Simulation summary

MgZn2F6 in P42/mnm
functional: r2SCAN meta-GGA
mean Bader basin volume V_Bader of Mg: 4.5 Å^3
mean Bader basin volume V_Bader of Zn: 8.6 Å^3
mean Bader basin volume V_Bader of F: 13.3 Å^3

ThPaSbN2 in I4mm
functional: r2SCAN meta-GGA
volume: 20.3 Å3/atom

Ca2Pd6InB in C2/m
functional: r2SCAN meta-GGA
2p orbital population per B atom (occupied states): 2.4
normalized first moment of the occupied B 2p projected density of states about EF: -4.60 eV

Eu2AlTiO6 in P21/c
functional: HSE06 hybrid DFT
calculated band gap: 0.13 eV

Ti2FePt in P4/mmm
functional: r2SCAN meta-GGA
ε″ (interband, 3 eV): 17
ε″ (interband, 5 eV): 12

BaRhSiN in P4/nmm
functional: r2SCAN meta-GGA
EFG tensor eigenvalue Vzz for Si: -5.12 ×10²¹ V/m²
η of the EFG at Si: 0.00
EFG tensor eigenvalue Vzz for N: 0.11 ×10²¹ V/m²
η of the EFG at N: 0.00
magnitude of CQ(N): 0.054 MHz
max. NQR freq. (N): 0.041 MHz

C6H11N9O10 in P21
functional: r2SCAN+rVV10 shifted to the HSE06 gap
static index of refraction (electronic only): 1.71
high-frequency dielectric constant: 2.94
real refractive index (589 nm): 1.76
birefringence in the long-wavelength limit: 0.057
Δn(589 nm): 0.095
Abbe number Vd: 19

Ir2Ga9 in Pc
functional: r2SCAN meta-GGA
D(EF): 0.21 per eV per atom

ordered CoGa0.5Al0.5 in P4/mmm
functional: r2SCAN meta-GGA
400–700 nm absorption cross section per volume of a sphere in water in the small-particle limit: 18 μm²/μm³
700–1350 nm absorption cross section per volume of a sphere in water in the small-particle limit: 5.7 μm²/μm³

Y3Ru2Tl in P4/mmm
functional: r2SCAN meta-GGA
bare plasma frequency ωpl: 5.20 eV
rms band velocity at the Fermi level: 6.79 ×10⁵ m/s
ρλ: 12.9 ×10⁻¹⁶ Ω m²
smallest principal plasma frequency: 5.13 eV
ωp,max: 5.32 eV
ρλ product along the best axis: 12.6 ×10⁻¹⁶ Ω m²

Ca2Pt3In in R-3m
functional: r2SCAN meta-GGA
D(EF): 0.41 per eV per atom

Y2Ga in I4/mcm
functional: r2SCAN meta-GGA
volume: 27.4 Å3/atom

C16H17NO in Pc
functional: r2SCAN+rVV10
magnitude of CQ(N): 3.50 MHz
max. NQR freq. (N): 2.95 MHz

InGeF5 in C2/m
functional: r2SCAN+rVV10
mean Bader basin volume V_Bader of In: 11.0 Å^3
mean Bader basin volume V_Bader of Ge: 15.8 Å^3
mean Bader basin volume V_Bader of F: 15.8 Å^3

BaLa3Ru in Pmmm
functional: r2SCAN meta-GGA
5p orbital population per Ba atom (occupied states): 5.9
normalized first moment of the occupied Ba 5p projected density of states about EF: -14.62 eV
5d orbital population per La atom (occupied states): 2.2
normalized first moment of the occupied La 5d projected density of states about EF: -1.49 eV
4f orbital population per La atom (occupied states): 0.2
normalized first moment of the occupied La 4f projected density of states about EF: -1.77 eV

LaMnAs2 in I4/mmm
functional: r2SCAN meta-GGA
5d orbital population per La atom (occupied states): 2.1
4f orbital population per La atom (occupied states): 0.2
normalized first moment of the occupied La 4f projected density of states about EF: -2.25 eV
3d orbital population per Mn atom (occupied states): 5.6
normalized first moment of the occupied Mn 3d projected density of states about EF: -3.83 eV
4s orbital population per As atom (occupied states): 1.6

Hf2NiPdCu2In2 in P-4m2
functional: r2SCAN meta-GGA
hyperbolic bandwidth: 0.00 eV
average imaginary part of the interband relative permittivity (800–2500 nm): 28

NiInGaO4 in Imma
functional: r2SCAN+U
4s orbital population per Ga atom (occupied states): 0.5
occupied Ga 4s band center relative to the valence band maximum: -6.19 eV
4p orbital population per Ga atom (occupied states): 0.7
occupied Ga 4p band center relative to the valence band maximum: -3.98 eV
2p orbital population per O atom (occupied states): 5.0
occupied O 2p band center relative to the valence band maximum: -2.95 eV

CaMg30MnO32 in P4/mmm
functional: r2SCAN+U
net spin moment: 0.08 Bohr magnetons per atom

Tl2BaCaI6 in R3
functional: r2SCAN+rVV10
occupied I 5p band center relative to the valence band maximum: -1.38 eV

NaSrTmCl6 in P-31c
functional: r2SCAN+rVV10
volume: 27.9 Å3/atom

InF2 in C2/m
functional: r2SCAN meta-GGA
hole band mass in a direction inclined at 3° to [100]: 2.0 m_e
hole effective mass along the b axis: 2.2 m_e
hole effective mass at 3° from the normal to the ab plane: 11 m_e

C14H15AlBCl4NO2 in P-1
functional: r2SCAN+rVV10
mean Bader basin volume V_Bader of N: 8.8 Å^3
mean Bader basin volume V_Bader of H: 6.0 Å^3
mean Bader basin volume V_Bader of Al: 4.5 Å^3
mean Bader basin volume V_Bader of B: 2.3 Å^3
mean Bader basin volume V_Bader of C: 10.6 Å^3
mean Bader basin volume V_Bader of O: 16.6 Å^3

ScRuSb2 in P4/nmm
functional: r2SCAN meta-GGA
mean Bader charge on scandium atoms: 1.58 e
mean Bader charge on ruthenium atoms: -0.79 e
mean Bader charge on antimony atoms: -0.40 e